Calculated properties

According to r²SCAN+U, iron chromium oxide (FeCrO3) (R-3, #148) has a bulk modulus of 222 GPa.
According to phonons alone in r²SCAN, at 300 K, titanium beryllium boride (TiBeB) (P6_3/mmc, #194) has a mean free path of electrons at 300 K in r2SCAN of 6.7 nm.
At the G0W0 from r²SCAN level, TaMo intermetallic (P4/nmm, #129) shows a lifetime of electrons at 2 eV by G0W0 of 14.2 fs, an inelastic mean free path of electrons at 2 eV by G0W0 of 7.1 nm, an inelastic mean free path of electrons at 5 eV by G0W0 of 0.9 nm, a lifetime of holes at 2 eV by G0W0 of 6.2 fs and an inelastic mean free path of holes at 2 eV by G0W0 of 1.9 nm.
At the the RPA on a reaction (on r²SCAN's orbitals, with some energies from r²SCAN+rVV10) level, gallium bismuth antimonide (Ga2BiSb) (I-42d, #122) (reaction: uptake_O2) (remark: from its rivals) shows an energy given off on taking up O2 by the RPA of 7.31 eV per molecule.